At the r²SCAN-L level, Cr (Fm-3m) shows a density of states within about 0.2 eV of the Fermi energy of 1.823 states/eV per atom, a mean Fermi velocity ⟨vF⟩ of 3.155 10⁵ m/s and a structural energy difference ΔE relative to the bcc phase of 422.2 meV per atom.
At the SCAN level, tetragonal yttrium bismuth oxide Y₂BiO₂ (#139) (+2.4% uniaxial deformation along [100]) shows a density of states within about 0.2 eV of the Fermi energy of 0.117 states/eV per atom.
At the HSE06 level, L12 PdCu₃ (#221) (-3% uniaxial deformation along [111]) shows a density of states within about 0.2 eV of the Fermi energy of 0.244 states/eV per atom, a mean Fermi velocity ⟨vF⟩ of 10.05 10⁵ m/s, a total energy per atom referenced to zero strain of 6.563 meV per atom and a uniaxial stress σ (positive in tension) of -5.603 GPa.
According to HSE06, WC-type RuB (+0.8% uniaxial deformation along [11-20]) has a density of states within about 0.2 eV of the Fermi energy of 0.192 states/eV per atom and a mean Fermi velocity ⟨vF⟩ of 9.427 10⁵ m/s.
According to r2SCAN, orthorhombic intermetallic Zr₃FeCu (#69) has a density of states within about 0.2 eV of the Fermi energy of 0.920 states/eV per atom.
According to HSE06, Pd7Tl (Fm-3m) (on the lattice of Pd7Al) has a density of states within about 0.2 eV of the Fermi energy of 0.914 states/eV per atom.
At the LAK level, cubic intermetallic Ti₃Cu (#221) shows a density of states within about 0.2 eV of the Fermi energy of 1.516 states/eV per atom and a mean Fermi velocity ⟨vF⟩ of 1.634 10⁵ m/s.
According to HISS, tetragonal intermetallic Ti₂Cu₃ (#139) (+1% equibiaxial strain in (001)) has a density of states within about 0.2 eV of the Fermi energy of 0.357 states/eV per atom and a spin polarisation in the vicinity of the Fermi level of -13.13 %.